Computed values

r2SCAN gives Ba2Ag2AsP in P-6m2 (remark: without LO-TO splitting) an ω_max(Γ) of 194 1/cm.